DFT results

BaSnSb$_2$ (space group I$\bar{4}$2d, no. 122), temperature: 300, bands: hse06
functional: Boltzmann transport with scattering in proportion to the density of states (r2SCAN's bands fitted to HSE06's, with spin-orbit coupling)
thermopower of the undoped material at 300 K with DOS-proportional scattering: 70 μV/K